{"formula": "Ca₂Ag₃Zn₂", "sg": "No. 12", "xc": "r²SCAN", "reflectance (450 nm) [%]": 62, "reflectance (550 nm) [%]": 68, "reflectance (633 nm) [%]": 73, "reflectance (650 nm) [%]": 74}
{"formula": "YPd2Ga3", "sg": "P6/mmm", "xc": "r²SCAN", "formation energy [eV per atom]": -0.79}
{"formula": "Cs₃Sr₂SnBr₉", "sg": "No. 164", "xc": "r²SCAN+rVV10", "field gradient Vzz (Sr) [×10²¹ V/m²]": -0.08, "field gradient's asymmetry (Sr)": 0.00, "quadrupole coupling size (Sr) [MHz]": 0.592, "highest NQR line (Sr) [MHz]": 0.099, "field gradient Vzz (Sn) [×10²¹ V/m²]": 0.125, "field gradient's asymmetry (Sn)": 0.00}
{"formula": "ZrTaCr", "sg": "No. 74", "xc": "r²SCAN", "net magnetic moment [μB per atom]": 0.00}
{"formula": "Na₂SrCeO₄", "sg": "No. 10", "xc": "r²SCAN", "electron mass (along b) [m_e]": 10}
{"formula": "LiTi₃O₆", "sg": "No. 8", "xc": "r²SCAN+U", "net magnetic moment [μB per atom]": 0.00}
{"formula": "Zr₃IrGa₃", "sg": "No. 63", "xc": "r²SCAN", "electrons per atom (filled shells, Ga 4p)": 2.4, "band centre from the Fermi level (filled shells, Ga 4p) [eV]": -2.90}
{"formula": "CoSbS₃", "sg": "No. 62", "xc": "r²SCAN", "calculated least direct gap with spin-orbit coupling [eV]": 0.91}
{"formula": "Mg₅IrAu", "sg": "No. 123", "xc": "r²SCAN", "mean Bader charge (Mg) [e]": 1.50, "mean Bader charge (Ir) [e]": -4.56, "mean Bader charge (Au) [e]": -2.94}
{"formula": "V₆CrGe", "sg": "No. 200", "xc": "r²SCAN", "net magnetic moment [μB per atom]": 0.01}
{"formula": "C8H24Cl2N2Si4", "sg": "P21/c", "xc": "r²SCAN+rVV10", "mean electron effective mass [electron masses]": 0.56}
{"formula": "TaPd₂Au", "sg": "No. 47", "xc": "r²SCAN", "plasma frequency [eV]": 5.51, "rms Fermi velocity [×10⁵ m/s]": 5.95, "resistivity times mean free path [×10⁻¹⁶ Ω m²]": 10.2, "lowest plasma frequency [eV]": 5.03, "highest plasma frequency [eV]": 6.14, "resistivity times mean free path along best axis [×10⁻¹⁶ Ω m²]": 8.12}
{"formula": "Ca₃Pt", "sg": "No. 62", "xc": "r²SCAN", "unscreened plasma energy of free electrons [eV]": 2.68, "least unscreened plasma energy over polarisations [eV]": 2.25, "lowest plasmon [eV]": 9.72, "plasmonic quality −ε1/ε2 at 633 nm": 0.79, "sunlight absorbed by an opaque piece [%]": 39, "daylight through a 10 nm film [%]": 48}
{"formula": "GdBrCl₂", "sg": "No. 12", "xc": "r²SCAN+rVV10 shifted to the HSE06 gap", "refractive index at 589 nm (at 11° from c)": 1.74, "refractive index at 589 nm (at 31° from a)": 1.77, "refractive index at 589 nm (along b)": 1.79}
{"formula": "NaVF₄", "sg": "No. 14", "xc": "r²SCAN+U", "bulk modulus [GPa]": 48}
{"formula": "TaCo₂Pd", "sg": "No. 123", "xc": "r²SCAN", "net magnetic moment [μB per atom]": 0.22}
{"formula": "MgCo₂Mn₄O₁₂", "sg": "No. 5", "xc": "r²SCAN+U+rVV10", "calculated band gap [eV]": 1.99}
{"formula": "La2Sn3Bi3", "sg": "Pmmm", "xc": "r²SCAN+rVV10", "volume [Å³ per atom]": 29.2}
{"formula": "ScAgGaSn", "sg": "No. 47", "xc": "r²SCAN", "states at Fermi level with spin-orbit coupling [per eV per atom]": 0.33}
{"formula": "BaCaZnSb2", "sg": "Cmc21", "xc": "r²SCAN+rVV10", "shear modulus [GPa]": 26.2, "Young's modulus [GPa]": 64.9, "Poisson ratio": 0.24, "density [g/cm³]": 5.19, "hydrostatic bulk modulus [GPa]": 40.1, "universal anisotropy index": 0.56}
{"formula": "Ti₇In₃", "sg": "No. 12", "xc": "r²SCAN", "nearest neighbours (Ti–Ti) [Å]": 2.82, "nearest neighbours (Ti–In) [Å]": 2.88}
{"formula": "Ra₂NpO₂(PO₄)₂", "sg": "No. 12", "xc": "r²SCAN+U", "volume [Å³ per atom]": 16.5}
{"formula": "Li₃Mg₂SbS₆", "sg": "No. 12", "xc": "r²SCAN", "formation energy [eV per atom]": -1.21}
{"formula": "NbPt₈", "sg": "No. 139", "xc": "r²SCAN", "mean Bader charge (Nb) [e]": 1.80, "mean Bader charge (Pt) [e]": -0.22}